First-principles data

## slab model of the monoclinic Hf0.5Zr0.5O2 (010) surface (P21/c, free-standing, 4 cation layers), Hf and Zr in alternate planes, bare
r2SCAN on r2SCAN+rVV10 geometries results
remark: not checked against measurements; the film left that phase as it relaxed, and what it became depends on the search
surface excess energy per unit area relative to the parent crystal, averaged over both sides: 1.255 J m-2
energy above the bulk monoclinic (P21/c) polymorph: 520.1 meV per cation
vacuum-level difference ΔE_vac between the two sides (absolute value): 0.00 eV

## freestanding polar orthorhombic (Pmn2_1) HfO2 (101) slab with 6 cation layers, indexed on a 3.4 × 5.1 × 3.8 Å cell, with 1 × (F⁻ added on the positive face and O replaced by F on the negative face) per 26 Å² cell
r2SCAN+rVV10 results
remark: not checked against measurements; includes the effect of the field from its faces' net charge; it may have no barrier to the lower form; only metastable
slab excess energy over the bulk crystal and isolated HF and H2O at 0 K, divided by the combined area of both faces: 1.441 J m-2
formation energy relative to bulk monoclinic P21/c and gas-phase HF and H2O at 0 K: 501.6 meV per cation
relative energy (vs. this slab's lowest-energy structure found): 23 meV per cation

## freestanding (001)-oriented film of θ-phase Al2O3 (C2/m, 2 cation layers thick), indexed on a 11.8 × 2.9 × 5.6 Å cell, bare
one-shot HSE06 on r2SCAN+rVV10 orbitals and geometries results
remark: not checked against measurements; the film left that phase as it relaxed, and what it became depends on the search
surface excess energy per unit area relative to the parent crystal, averaged over both sides: 1.021 J m-2
energy relative to the bulk α (corundum, R-3c) phase: 589.9 meV per cation

## substrate-free ZrO2 film with a thickness of 5 cation layers, cut parallel to the (111) plane of the polar Pca21 crystal, polar axis c, at -3% biaxial strain, bare, faces named by its polarization as cut
r2SCAN+rVV10 results
remark: not checked against measurements; the film left that phase as it relaxed, and what it became depends on the search
slab excess energy over the equally strained bulk, divided by the combined area of both faces: 1.212 J m-2
E − E_bulk(monoclinic P21/c, unstrained): 440.0 meV per cation
vacuum-level shift on going from the negatively to the positively polarised face: 0.00 eV

## 6-cation-layer free-standing (0001) slab of hexagonal wurtzite AlN (P63mc), 2×2 cell, with 2 × (OH⁻ added on the positive face and H⁺ added on the negative face) per 33 Å² cell
PBEsol on r2SCAN+rVV10 geometries results
remark: not checked against measurements; unsure, as the film's gap is nearly or fully closed in r2SCAN+rVV10; includes the effect of the field from its faces' net charge
surface excess energy per unit area relative to the parent crystal and gaseous H2O at 0 K, averaged over both sides: 0.889 J m-2
energy with respect to bulk wurtzite (P63mc) and gas-phase H2O at 0 K: 154.1 meV per cation
total-energy change per pair of compensating surface charges, relative to the bare film, with H2O consumed (negative if favored): -5.664 eV